Calculated properties

AM05 gives PbSrSn2Se6 in Imm2 a density of states within about 0.2 eV of the Fermi level of 0.324 states/eV per atom.